First-principles data

compound & space group & theory & formation energy [eV/atom] \\
\hline
GeSn3O8 & Immm & MACE-MPA-0 (machine-learned potential) & -1.79 \\